| Compound | Symmetry | Case | Method | Computed energy gap [eV] |
|---|---|---|---|---|
| LaGaSe2 | Pm | - | HISS | 0.97 |
| Au2Ga2Se3Te | C2 | - | r2SCAN0 | 1.78 |
| NiCo3GeSi3 | R3 | - | PBEsol+DMFT | 0.00 |
| ilmenite-type ZnSiO3 | R-3 | - | HSE03 | 5.65 |
| Rh-Al compound RhAl5 | I4/mcm | - | r2SCAN+SOC | 0.00 |
| ordered HgS0.5Se0.5 | P-4m2 | at the lattice parameters of Cd2SSe | r2SCAN-L | 0.00 |
| lanthanum iridium hydride (LaIrH6) | R-3m | - | HSE06 | 3.57 |
| GeSiC2 | P-4m2 | - | RS-DDH | 2.32 |
| KNaCdSnS4 | I-4 | - | HSE06 | 3.01 |
| In3TePS | P3m1 | - | HSE06 | 0.00 |
| BaTa2As2O11 | R-3m | -2.4% equibiaxial strain in (11-20) | evGW@r2SCAN | 5.65 |
| Sc2SnSe4 | C2/m | - | HSE06 | 0.71 |